We ran r²SCAN ΔSCF on an O atom (neighbours Ga at 1.86 Å (which has 4 O), Ga at 1.86 Å (4 O), Zn at 2.03 Å (4 O)) in low-density amorphous structure of InGaZnO4 at 4.75 grams per cubic centimetre (defect-free, quenched sample 3) (remark: not checked against measurements; a learned potential made the glass) and found that its ΔE_B(O 1s) with respect to the pristine-film O average is 0.20 eV.